ordered AlP0.25As0.5Sb0.25 (No. 160), uniaxial strain ∥ [0001]: -0.5% by MACE-MPA-0 (machine-learned potential) -> lowest zone-centre optic mode frequency (negative when imaginary) 53.36 cm⁻¹
LaCoO2Se (Pmm2) by PBEsol -> lowest zone-centre optic mode frequency (negative when imaginary) 113.7 cm⁻¹
BiCuSeO (No. 129), at 2.5 GPa by LDA -> lowest zone-centre optic mode frequency (negative when imaginary) 58.01 cm⁻¹
AgAlS2 (R3m) by PBEsol -> lowest zone-centre optic mode frequency (negative when imaginary) 12.52 cm⁻¹
TiNiZn2 intermetallic (No. 225) by PBE -> lowest zone-centre optic mode frequency (negative when imaginary) 142.3 cm⁻¹
ordered Hf0.5Zr0.5S0.5Se1.5 (No. 156), (0001) in-plane biaxial strain of -1.5% by PBE+D3(BJ) -> lowest zone-centre optic mode frequency (negative when imaginary) 28.06 cm⁻¹
CoPtNi2 intermetallic (No. 47) by MACE-MPA-0 (machine-learned potential) -> lowest zone-centre optic mode frequency (negative when imaginary) 102.2 cm⁻¹
ordered Sn0.25Si0.75 (No. 42), +1.8% shear, axes [100] and [001] by PET-MAD-S 1.6 (machine-learned potential) -> lowest zone-centre optic mode frequency (negative when imaginary) 111.8 cm⁻¹
MgGeN2 (P3m1) by rev-vdW-DF2 -> lowest zone-centre optic mode frequency (negative when imaginary) 156.4 cm⁻¹
ordered In0.5Ga0.5S, isolated sheet by MACE-MPA-0+D3(BJ) (machine-learned potential) -> lowest zone-centre optic mode frequency (negative when imaginary) 59.02 cm⁻¹
In2SeS, sheet by PET-MAD-S 1.6+D3(BJ) (machine-learned potential) -> lowest zone-centre optic mode frequency (negative when imaginary) 35.87 cm⁻¹
lithium tetrabromogallate (No. 65), in the LiAlBr4 lattice by PBE+D3(BJ) -> lowest zone-centre optic mode frequency (negative when imaginary) -71.84 cm⁻¹